Formula & Symmetry & Case & Theory & Remark & Result & measured \\
\hline
orthorhombic potassium tetrathiophosphate(010) surface & Pnma & - & r²SCAN & - & surface energy 0.24 J/m^2 & - \\
orthorhombic W$_2$Mo$_3$Si$_3$ & Ibam & - & r2SCAN, for the best-conducting or the mean polarisation & above a zero of ε1 at 0.52 eV that is too damped to count & lowest plasmon energy ħω_p (highest-conductivity or averaged polarization) 23.05 eV & - \\
tetragonal NiAs$_2$O$_4$ & P4$_2$/mbc & - & r2SCAN+U & - & calculated band gap 3.17 eV & - \\
orthorhombic NbOsB & Pbam & - & r²SCAN & - & intermediate principal plasma energy normalized to the largest 0.60; flat-surface solar absorptance 45 %; T$_{vis}$ (daylight, 10 nm thick film) 14 %; negative of the ratio of the real to the imaginary part of the permittivity at 633 nm 0.00; power reflection coefficient at 633 nm 54 %; difference in %R between polarizations (λ = 633 nm) 2 points & - \\
rhombohedral La$_5$Th$_3$Sb$_8$ & R$\bar{3}$m & - & r²SCAN & - & intrinsic resistivity at 300 K 23.0 micro-ohm cm & - \\
orthorhombic PbHgSe & Cmme & - & r2SCAN+rVV10 & - & calculated band gap 0.00 eV & - \\
tetragonal Hf$_5$Si$_4$ & P4$_1$2$_1$2 & compare: mixture & BEEF-vdW & - & formation energy calculated with the BEEF-vdW functional -0.778 eV atom⁻¹; Bayesian error estimate for the energy of formation (BEEF-vdW) 0.165 eV atom⁻¹; ensemble uncertainty of the reaction energy for formation from the competing phases 16 meV/atom; ensemble fraction with E < E(competing-phase mixture) 29 % & - \\
orthorhombic Mn$_2$GaB$_2$ & Cmmm & - & r²SCAN & - & formation energy per atom -0.29 eV atom⁻¹ & - \\
monoclinic NaGaTeO$_5$ & C2/c & - & r2SCANh & - & magnetic moment 0.00 μB per atom & - \\
In2SiO5 & Pnnm & - & r²SCAN & - & phononic thermal conductivity κ$_{ph}$ parallel to the crystallographic a axis at 300 K from the BTE at the r2SCAN level 4.67 W/(m K); b-axis κ$_l$ at T = 300 K obtained by solving the BTE with the r²SCAN functional 7.09 W/(m K); c-axis κ$_{lat}$ at 300 K from first-principles Boltzmann transport (r²SCAN) 7.38 W/(m K); MFP below which phonons contribute 50% of κ$_{lat}$ at 300 K (r²SCAN, BTE) 63.4 nm; isotope-pure κ$_{ph}$ at T = 300 K, averaged over directions (BTE, r2SCAN) 6.40 W/(m K); relative weight of four-phonon processes in the scattering of heat-conducting phonons at 300 K (r2SCAN Boltzmann transport) 7.0 % & - \\
rhombohedral Tm$_3$CrO$_6$(0001) surface & R$\bar{3}$ & - & r²SCAN & - & surface energy 1.59 J/m^2 & - \\
orthorhombic Sc$_2$AlSi & Amm2 & - & r²SCAN & - & average volume per atom 19.6 Å³/atom & - \\
Ti3W2 & P42/mnm & - & r2SCAN+rVV10 & - & average volume per atom 16.1 Å³/atom & - \\
trigonal LuCuS$_2$ & P3m1 & - & BSE on r2SCAN & - & linear dichroism at the S 1s absorption edge 0.04 Mb; BSE core-exciton binding energy of the first S K-edge peak -2.5 eV & - \\
27R-silicon carbide(01$\bar{1}$2) surface & - & - & r²SCAN & may be polar & surface energy 3.28 J/m^2 & SiC (hexagonal, P63mc): mean surface energy 3 J/m² \\
tetragonal Rb$_2$MgSnTe$_4$ & I$\bar{4}$2m & - & r2SCAN+rVV10 & - & shear modulus of elasticity 13 GPa; modulus of elasticity in tension 31 GPa & - \\